{"formula": "intermetallic Ca2Pt2InGa3", "sg": "Cm, no. 8", "xc": "r²SCAN", "formation energy [eV/atom]": -0.83}
{"formula": "CoAlSi", "sg": "P21/m", "xc": "r²SCAN", "formation energy [eV/atom]": -0.36}
{"formula": "ScBeB4", "sg": "Pbam", "xc": "r²SCAN", "formation energy [eV/atom]": -0.53}
{"formula": "Y11Ir5O28 (yttrium iridium oxide)", "sg": "P1, no. 1", "xc": "r²SCAN", "formation energy [eV/atom]": -2.78}
{"formula": "intermetallic Zr3TiCo8", "sg": "R3m, no. 160", "xc": "r²SCAN", "formation energy [eV/atom]": -0.21}
{"formula": "intermetallic Pt3AuSn6", "sg": "R-3m, no. 166", "xc": "r²SCAN", "formation energy [eV/atom]": -0.42}
{"formula": "Nd6N3S4Br", "sg": "Pnma", "xc": "r²SCAN", "formation energy [eV/atom]": -2.11}
{"formula": "intermetallic Ti3Ga2", "sg": "P4/mbm, no. 127", "xc": "r²SCAN", "formation energy [eV/atom]": -0.47}
{"formula": "Ba2TiS4 (barium titanium sulfide)", "sg": "P21/c, no. 14", "xc": "r²SCAN+rVV10", "formation energy [eV/atom]": -2.13}
{"formula": "intermetallic La6Co3In", "sg": "P21/m, no. 11", "xc": "r²SCAN", "formation energy [eV/atom]": -0.05}
{"formula": "V12GaAs3 (vanadium gallium arsenide)", "sg": "Pmmm, no. 47", "xc": "r²SCAN", "formation energy [eV/atom]": -0.45}
{"formula": "C16H18O4", "sg": "P-1, no. 2", "xc": "r²SCAN+rVV10", "formation energy [eV/atom]": -0.24}
{"formula": "intermetallic Ag2Zn4Al3", "sg": "P3m1, no. 156", "xc": "r²SCAN", "formation energy [eV/atom]": 0.06}
{"formula": "intermetallic Ca3Pt2Zn9", "sg": "Immm, no. 71", "xc": "r²SCAN", "formation energy [eV/atom]": -0.46}
{"formula": "BaLa2Te4", "sg": "Cmcm", "xc": "r²SCAN+rVV10", "formation energy [eV/atom]": -1.91}
{"formula": "RbCuRuF6 (rubidium copper ruthenium fluoride)", "sg": "C2/c, no. 15", "xc": "r²SCAN", "formation energy [eV/atom]": -2.15}